Simulation summary

orthorhombic SbP2O6 (Cmcm) by DFT-r2SCAN -> ratio of absorption cross-section to particle volume for a small sphere suspended in water at wavelengths of 400 to 700 nm 0.29 μm²/μm³, ratio of absorption cross-section to particle volume for a small sphere suspended in water at wavelengths of 700 to 1350 nm 12 μm²/μm³